Calculated properties

CsCuF3 [P4/mbm], (101) surface, 8.4 Å film by HSE06 → net spin moment 0.2 μ_B/atom
(101) Ti₄NbCo₅ surface [P4/mmm, tetragonal], 11.4 Å thick layer by r2SCAN → net spin moment 0.5 μ_B/atom
Fe₂CoNi₃ [Cmmm, orthorhombic] by r²SCAN+rVV10 → net spin moment 1.6 μ_B/atom
NbFe₂Te₃ [P2₁/m, monoclinic] by rVV10 → net spin moment 0.7 μ_B/atom
Rb₂TiF₅ [Immm, orthorhombic] by PBEsol+SOC → net spin moment 0.1 μ_B/atom
(112̄0) CsCrVCl₆ surface [P312, trigonal], 12.4 Å thick layer by r2SCAN → net spin moment 0.7 μ_B/atom
Sr₂YCu₃O₆, film with its surfaces parallel to the (101) planes, thickness t ≈ 11 Å (ordered-cell indices), Au substitution at the outermost Cu sites by HSE12 → net spin moment 0.1 μ_B/atom
L12 MnPt3 [Pm-3m], (311) surface, 3.5 Å film by PBEsol → net spin moment 1.1 μ_B/atom
Co₂RhPd₁₂ [C2/m, monoclinic] by PBEsol (remark: doubtful: it relaxed to a cell whose proportions differ from the given one's by over 8%) → net spin moment 0.5 μ_B/atom
(112̄0) CsScMnBr₆ surface [P312, trigonal], 10.2 Å thick layer by r2SCAN → net spin moment 0.6 μ_B/atom
(110) VIrAl₂ surface [Fm3̄m, cubic], 4.3 Å thick layer by LDA → net spin moment 0.0 μ_B/atom
VMoMn₂Co₁₂ [Imm2, orthorhombic] by PBEsol (remark: doubtful: two programs disagree under PBEsol) → net spin moment 0.2 μ_B/atom